- Ti$_3$PtO (I4/mcm), neutral Ti vacancy (14-fold site), 40 atoms per supercell, pure elements as reference: PBEsol formation enthalpy 1.32 eV
- HfZrBiSb, thin film exposing the (11$\bar{2}$0) face, thickness ~10 Å, Sn replacing the outermost Bi atoms: optB88-vdW near-Fermi-level density of states (DOS, window half-width ≈ 0.2 eV) 0.702 states/eV per atom
- Nb3Se4 (P63/m), As substituting for Nb, 1 in 12: optB88-vdW near-Fermi-level density of states (DOS, window half-width ≈ 0.4 eV) 0.467 states/eV per atom
- Ta2MoWSi2C6 (Cm): r2SCAN enthalpy of formation 0.12 eV atom⁻¹
- (110)-oriented ZrCoNiSn surface (F$\bar{4}$3m), film thickness 11.0 Å: PBEsol computed E$_{gap}$ 0.00 eV
- InGaAsSb (P3m1), Zn substituting for Ga, 1 in 9: vdW-DF-C09 (remark: doubtful) total spin moment per cell 0.000 Bohr magnetons, largest single-site spin moment (m$_{max}$) 0.000 Bohr magnetons
- CaMgC$_3$ (Pmn2$_1$): AM05 polycrystalline shear wave velocity 3.434 km/s, Debye temperature (elastic) 470.9 K
- SrCa$_4$Au$_2$, thin film exposing the (001) face, thickness: approx. 8 Å, indexing: ordered cell, substitution: Ba for outermost Ca: MS-PBEl near-Fermi-level density of states (DOS, window half-width ≈ 0.2 eV) 0.807 states/eV per atom
- MoSiGe (P3$_2$12): rSCAN volume per atom 14.2 Å³/atom
- ZnHg3V4O14 (C2): PBEsol absorption edge at α = 10 μm⁻¹ 2.578 eV, R(589 nm) 23.93 %, n(589 nm) 2.896, 589 nm extinction coefficient 0.220, n(193 nm) 1.628, 193 nm extinction coefficient 1.552
- HfZr2Fe6Al3 (Immm): r2SCAN (remark: doubtful: the cells may be in different spin or electronic states, so their differences needn't come from the stated change) volume per atom 14.8 Å³/atom
- CaCdV2O7 (C2): HSE06 crystal density 3.823 g/cm^3, mean nearest-neighbour (NN) spacing 1.800 angstrom, cell length a 7.156 angstrom, lattice parameter b 9.179 angstrom, lattice parameter c 4.969 angstrom, β angle of the conventional unit cell 102.8 deg
- RhPdAs (P4/nmm): r2SCAN volume per atom 15.5 Å³/atom
- lead monoselenide (PbSe) (P6$_3$/mmc): HSE06 computed E$_{gap}$ 0.16 eV; vs experimental value: PbSe (halite, Fm-3m): band gap = 0.26 eV (298 K)
- K$_3$ZnF$_6$ (I4/m), neutral F self-interstitial, 30 atoms per supercell, pure elements as reference: vdW-DF3-opt1 (remark: doubtful: it includes the strain energy of another functional's geometry) formation enthalpy 0.20 eV
- (100)-oriented Pt$_5$Sn surface (C2/m), film thickness 4.2 Å: r2SCAN mean nearest-neighbour (NN) spacing 2.676 angstrom, film thickness t from the outermost nuclear positions 2.616 angstrom, minimum atomic pair distance r$_{min}$ 2.616 angstrom
- Hf$_2$PdNi$_3$Al$_2$ (P3m1): r2SCAN cell length a 4.100 angstrom, lattice parameter c 8.179 angstrom, crystal density 9.672 g/cm^3, mean nearest-neighbour (NN) spacing 2.505 angstrom, minimum atomic pair distance r$_{min}$ 2.442 angstrom
- (100)-oriented AuAg$_2$In surface (I$\bar{4}$m2), film thickness 4.2 Å: WC WF 4.33 eV
- Ta8Au (I4/mmm), (110) surface, 6.8 Å film: PBEsol γ$_{surf}$ 3.07 J/m²
- CaMnCl4 (P2/m, no. 10): r2SCAN+rVV10 largest single-site spin moment (m$_{max}$) 4.581 Bohr magnetons
- LaRhPdSi2 (I-4m2): MS-B86bl near-Fermi-level density of states (DOS, window half-width ≈ 0.2 eV) 0.785 states/eV per atom
- Cd$_2$Zn$_2$SeTe$_3$ (Pm), neutral O interstitial, 32-atom supercell: r2SCAN+D4 computed largest gap near E$_F$ 1.355 eV, computed ε(lowest unoccupied) − ε(highest occupied) 1.355 eV
- (001)-oriented YScN$_2$ surface (I4$_1$/amd), film thickness 13.9 Å: r2SCAN γ$_{surf}$ 1.17 J/m²
- (100)-oriented FePtCu$_2$ surface (I$\bar{4}$m2), film thickness 3.7 Å: PBEsol near-Fermi-level density of states (DOS, window half-width ≈ 0.2 eV) 0.941 states/eV per atom, largest single-site spin moment (m$_{max}$) 3.035 Bohr magnetons